First-principles data

monoclinic gallia, chlorine–beryllium complex (Cl_O–Be_Ga), charge +1, spin 1/2, on the Ga site with 4 O at a mean 1.84 Å and the O site with 3 Ga at a mean 1.91 Å, about C1 symmetry, nucleus: Ga with 4 O at 1.82 to 1.94 Å, 1.94 Å from the atom with the most spin by DFT-HSE06 (remark: the isotropic part lacks core polarization) → A_iso(⁶⁹Ga) -57.9 MHz, dipolar hyperfine coupling T(⁶⁹Ga) (A∥ = A_iso + 2T) 1.01 MHz
CH3C(C)C(CH)CH3/RuAl(110) with mixed Al/Ru termination by rev-vdW-DF2 (remark: this method missed its lab check) → formation energy referenced to gas-phase CH4 and H2 4.79 eV
the gas-phase ion-pair formation e⁻ + Ti(OMe)4(NHMe2) → Ti(OMe)3(NHMe2)⁺ + OCH3⁻ + e⁻ by B2GP-PLYP-D3(BJ)//ωB97X-D3(BJ) (remark: not checked against measurements) → thermochemical reaction threshold ΔE(0 K) 7.06 eV
CH2C(C)CH2* → CH2CC* + CH2* on Al-terminated Ni2Al3(10-11) by RPBE//rev-vdW-DF2 (remark: not checked against measurements) → reaction energy relative to isolated adsorbed species, without coadsorbate interactions 0.22 eV
monoclinic HfO2 (space group P21/c), La on Hf's site next to Ta on Hf's site, charge 0, atom: O with 1 Ta at 1.93 Å, 1 Hf at 2.11 Å and 1 La at 2.44 Å, 1.9 Å from the defect by PBEsol ΔSCF on r²SCAN geometries (remark: such values missed their lab check) → O 1s core-level shift relative to the same site in the perfect crystal 0.07 eV, O 1s core-level shift with respect to the site-averaged pristine bulk value -0.16 eV
Ni–Cl bond scission of NiCl* to Ni* + Cl* over the Al termination of NiAl(100) by harmonic transition-state theory on optB88-vdW//rev-vdW-DF2 (remark: the same calculation in rev-vdW-DF2 missed its lab check on barriers) → 200 °C forward rate constant, log10(k/s⁻¹) 9.3, 300 °C forward rate constant, log10(k/s⁻¹) 9.9, 400 °C forward rate constant, log10(k/s⁻¹) 10.3, log10 of the site-normalized backward rate constant in s⁻¹ at unit coverages, 300 °C 9.3
dissociation of adsorbed CH3CH(CH3)OH into CH3CH(CH3)O* and H* on Ru(0001) bearing 2.9 trimethylenemethane per nm², 1.02 nm² cell, tmm: trimethylenemethane by harmonic transition-state theory on optB88-vdW//rev-vdW-DF2 (remark: the same calculation in rev-vdW-DF2 missed its lab check on clean surfaces' barriers; may be too fast, as any rise to the separated fragments isn't counted) → 200 °C forward rate constant, log10(k/s⁻¹) 1.8, 300 °C forward rate constant, log10(k/s⁻¹) 3.4, 400 °C forward rate constant, log10(k/s⁻¹) 4.5, log10 of the reactive uptake coefficient at 300 °C, excluding site blocking by the layer -8.6
Ni (space group Fm-3m), (221) surface, unreconstructed, vicinal to (111) by LDA on rescaled PBEsol geometries (remark: not checked against measurements) → E_vac − E_F 5.17 eV [measured: Ni (Fm-3m): work function 5.15 eV (clean metal electrode)]
amorphous indium-gallium oxide (2:1 In:Ga), In atom (bonded to 5 O; 3.58 Å from the defect) at interstitial H (charge -1; as a hydroxyl; nearest metals Ga at 2.3 Å, Ga at 2.4 Å, In at 2.6 Å, In at 2.8 Å and Ga at 3.0 Å) by LAK on r²SCAN geometries (remark: such values missed their lab check, which had only other elements; a learned potential made the glass; it may ionize in a larger cell; metals trap two of the electrons, and in HSE06 such forms are almost never as stable as charge +1; includes a lasting rearrangement of the glass) → ¹¹⁵In nuclear quadrupole coupling constant (C_Q) 289 MHz
nitrided SiO2 on the (11-20) face of 4H-SiC, interstitial H (charge +1; 3.1 Å into the amorphous SiO2 from the interface; nearest its centre are H at 0.0 Å, O at 1.0 Å and Si at 2.3 Å) in a stack by PBEsol on HSE06 geometries (remark: atoms' shifts narrowly missed their lab check; one small model of the interface) → defect-induced O 1s BE shift in the initial-state approximation (one atom, 1.0 Å from the defect center) 3.79 eV, defect-induced Si 2p BE shift in the initial-state approximation (one atom, 2.3 Å from the defect center) 1.61 eV, defect-induced O 1s BE shift in the initial-state approximation (one atom, 2.4 Å from the defect center) 1.03 eV, defect-induced Si 2p BE shift in the initial-state approximation (one atom, 2.4 Å from the defect center) 1.68 eV, defect-induced O 1s BE shift in the initial-state approximation (one atom, 2.7 Å from the defect center) 0.91 eV, defect-induced O 1s BE shift in the initial-state approximation (one atom, 2.8 Å from the defect center) 1.08 eV
Si(001)–SiO2 interface, Si atom (bonded to 4 Si at 2.34 to 2.37 Å; 4.4 Å from the defect's centre; 2.4 Å into the Si from the interface) at P on Si's site with added H (charge 0; 3.2 Å into the Si from the interface) in a stack by PBEsol ΔSCF on HSE06 geometries (remark: atoms' shifts narrowly missed their lab check; one small model of the interface; the frozen core made Si's shifts 12% too large in test molecules) → Si 2p BE shift vs. the same atom without the defect -0.02 eV, ΔE_B^initial(Si 2p) vs. the same atom without the defect -0.02 eV, core-hole screening contribution to the Si 2p shift with respect to the same atom in the absence of the defect 0.00 eV
Re(0001) with 3.8 F per nm² on its terrace, etch step *ReF4 + *F → ReF5(g) (the Re is an adatom, and takes F from the terrace), 1.05 nm² cell by RPBE//r²SCAN+rVV10 (remark: not checked against measurements; the open-shell product is less sure) → ΔE_rxn including desorption of the products 2.32 eV, reaction energy of the product desorption step 1.10 eV, negative of the adsorption energy of the gaseous product in its most stable adsorbed form found 1.77 eV
titanium trialuminide (space group I4/mmm), P at a vacancy trap on the Ti sublattice, P coordination: 3 Ti + 9 Al, one Al atom shifted from Al site to Ti site by DFT-r2SCAN (remark: rough, from a coarse k-mesh) → trace of the relaxation volume tensor -2.9 Å³
an antiparallel bilayer of MgCl2 on PtSe2 in AbC AcB stacking, sites lettered from the bottom, anions in capitals, strained to a common lattice by optB86b-vdW (remark: not checked against measurements) → Δφ (electrostatic potential in vacuum, above minus below) 202.7 mV, rigid-layer shear (C) mode frequency 17.4 cm^-1, interlayer breathing mode of rigid layers 33.2 cm^-1
substitutional W on the Ta site 3.7 Å below the N-terminated ε-TaN(10-11) surface by rev-vdW-DF2 → height of W relative to the top atomic plane of the clean surface -3.71 Å, Δr(W) relative to the lattice site 0.01 Å, minimum W–N interatomic distance 2.12 Å, minimum W–Ta interatomic distance 2.93 Å, atoms-in-molecules (AIM) charge of tungsten 1.55 e, largest atomic displacement in the host lattice 0.04 Å
aqueous reaction C2H12O4Si4 (SMILES C[Si]1(C)O[SiH2]O[SiH2]O[SiH2]O1) + H2O → Si(OH)(CH3)2(OSiH2OSiH2OSiH2OH), solutes in molecular (undissociated) form, 1 M in pure water, implicit solvation only by r²SCAN-D4/SMD//B3LYP-D4 (remark: checked against only a few measurements) → free-energy change ΔG from reactants to products at 25 °C 24.9 kJ/mol